Simulation summary

hexagonal Zr3Ni2RhAl3 (space group P-62m, hexagonal); r2SCAN; bulk modulus B 151 GPa
wurtzite GaN (space group P63mc); DD-r2SCANH with spin-orbit coupling; calculated E_gap 3.75 eV; vs experiment: band gap = 3.39 eV (2H, direct)